Computed values

| compound | symmetry | functional | remark | formation enthalpy [eV atom⁻¹] |
|---|---|---|---|---|
| Se4Sn3Te2 | P3m1, trigonal | rVV10 | - | -0.20 |
| B12LaSi | P4/mmm, tetragonal | LDA | doubtful: it includes the strain energy of another functional's geometry | -0.03 |
| AlC2Ti3 | P6_3/mmc, hexagonal | LDA | doubtful: it includes the strain energy of another functional's geometry | -0.83 |
| ZrTaPtZn | P4mm | PBE | - | -0.33 |
| Cs2Ge2Pt | P-3m1, trigonal | PET-OMAD-S (machine-learned potential) | - | -0.04 |
| Si3P4 | Fd-3m | MS2 | - | 0.00 |
| ordered Cd0.875Zn0.125Te | P3m1, trigonal | PET-OMat-S (machine-learned potential) | - | -0.45 |
| YZn5 | P6/mmm, hexagonal | MACE-MPA-0 (machine-learned potential) | - | -0.29 |
| GeNi6Si2 | P-6, hexagonal | PET-OMat-S (machine-learned potential) | - | -0.47 |
| In2ScAlO6 | P-6m2 | PBE | - | -2.32 |
| Al2GaMn2Si | P4mm, tetragonal | PBEsol | doubtful: it includes the strain energy of another functional's geometry | -0.24 |
| Hf2TiO6 | I4/mmm | MACE-MPA-0 (machine-learned potential) | - | -3.39 |
| Si4TiV | Amm2, orthorhombic | PBEsol | doubtful: it includes the strain energy of another functional's geometry | -0.53 |
| ordered Hf0.5Zr0.5O2 | P-4m2, tetragonal | BLYP | - | -3.63 |
| S3Se5Sn3Ti | Pm, monoclinic | PBE+D3(BJ) | - | -0.58 |
| In7As6Sb | R3m | PBEsol | - | -0.16 |